Calculated properties

Formula	Space group	System	Theory	Result
NiScGe	Pnma, No. 62	-	r²SCAN+rVV10	net spin moment 0.00 Bohr magnetons per atom
2H-InCuO2	-	-	PET-MAD, quasi-harmonic to first order (on a structure that the potential relaxed and DFT didn't)	average linear thermal expansion coefficient at room temperature (machine-learning potential) 4.0 ppm/K; MLIP-predicted mean CLTE, 300 K to 1000 K 5.4 ppm/K; MLIP-predicted mode-averaged Gruneisen parameter at room temperature 0.60; linear thermal expansion coefficient along the a axis at room temperature from a machine-learning potential 3.4 ppm/K; linear thermal expansivity parallel to b at room temperature (machine-learned force field) 3.4 ppm/K; thermal expansion coefficient along the c axis at room temperature from a machine-learned potential 5.2 ppm/K
AlAg3	Fm-3m, No. 225	-	r2SCAN meta-GGA	V/N 16.7 Å³ per atom
AlLiF4	P21/c, No. 14	temperature: 300	r2SCAN meta-GGA	fractional four-phonon contribution to the inverse lifetime of heat-carrying phonons at room temperature from Boltzmann transport theory at the r2SCAN level 10 %; mean free path above which phonons carry half of the heat at room temperature (Boltzmann transport, r²SCAN) 9.9 nm
Bi2PbPd2	I4/mmm, No. 139	-	r2SCAN meta-GGA	V/N 23.5 Å³ per atom
GaPdMg	Pnma, No. 62	-	PBEsol, at 300 K with vibrations	PBEsol volume at room temperature including vibrational effects 16.55 Å³ per atom
NaBiW2O8	I-4	-	r²SCAN+rVV10	net spin moment 0.00 Bohr magnetons per atom
SnNaP	P63mc, No. 186	-	r2SCAN meta-GGA	electronic dielectric constant 8.88; wavenumber of the softest optical phonon -14 cm^-1; ω_max(Γ) with LO–TO splitting 325 cm^-1